Simulation summary

Task: estimate the HSE06 result for Sn_Zn near the a-Al2O3/a-InGaZn4O7 interface (at a depth of 0.3 Å in amorphous InGaZn4O7 from interface 1) (remark: one site in one model; shallow levels aren't counted).
Answer: equilibrium charge state over the entire bandgap of amorphous InGaZn4O7 2 e

Task: estimate the HISS result for O vacancy near the amorphous HfO2/amorphous InGaZn4O7 interface (at a depth of 0.1 Å in amorphous InGaZn4O7 from interface 2, with 2 Hf and 1 Zn nearest neighbors) (remark: one site in one model; shallow levels aren't counted; a lower structure may be missing).
Answer: equilibrium charge state over the entire bandgap of amorphous InGaZn4O7 2 e